Computed values

Q: What does r2SCAN give for monoclinic Li3AgHg [C2/c]?
A: The unscreened Drude plasma energy is 6.43 eV, the smallest principal value of unscreened ħω_p is 5.74 eV, the energy of the lowest-lying plasmon is 7.41 eV, the plasmonic FOM (−Re ε/Im ε) at 633 nm is 1.6, the solar absorptance of an opaque sample is 19 % and the light transmittance τv of a 10 nm layer is 40 %.

Q: What does r2SCAN give for Sc4Pt2Cu3 [P-3m1]?
A: The unscreened Drude plasma energy is 3.62 eV, the smallest principal value of unscreened ħω_p is 3.04 eV, the energy of the lowest-lying plasmon is 12.82 eV, the plasmonic FOM (−Re ε/Im ε) at 633 nm is 0.60, the solar absorptance of an opaque sample is 38 % and the light transmittance τv of a 10 nm layer is 40 %.